First-principles data

According to HISS, a pair made of a substitutional silicon impurity at the hafnium site and an oxygen monovacancy (SiHf–VO) in ordered Hf0.5Zr0.5O2 in #7 (O site, 2 Hf + 1 Zr neighbours at a mean 2.11 Å, net moment 0 μB at charge 0 and 1 μB at charge -1, metastable form at charge 0) (remark: this method missed its lab check) has a transition level ε(1−/0) measured from the VBM of 5.32 eV and a transition level ε(1−/0) measured down from the CBM of 1.17 eV.
According to r2SCAN meta-GGA, a pair made of a substitutional carbon impurity at the oxygen site and a substitutional tungsten impurity at the hafnium site (CO–WHf) in monoclinic hafnium dioxide (energetically preferred configuration in each charge state) (remark: its two charges lie on unlike sites or axes; not checked against measurements) has a transition level ε(2−/1−) measured from the VBM of 4.25 eV, a pressure coefficient of the (-1/-2) transition level relative to the valence band maximum of 16 meV/GPa and a pressure coefficient of the (-1/-2) transition level relative to the conduction band, as depth below the CBM of -11 meV/GPa.